Calculated properties

Task: estimate the PBEsol (partly with r2SCAN force constants) + T-matrix and Boltzmann transport result for a Cr-on-Ga substitution in indium gallium zinc oxide (space group R3m, No. 160) (ordered approximant, q = +1 defect with 2 unpaired e⁻, 1E20 defects/cc, free-carrier scattering not included) (remark: the same calculation in r2SCAN missed its lab check on dopants that give free carriers; the defect's scattering is probably a little low; leaves out scattering by the defect's spin or reorientation; the real, disordered material conducts heat much less well).
Answer: average inverse phonon lifetime due to defects at 0.5 THz 0.0053 ns⁻¹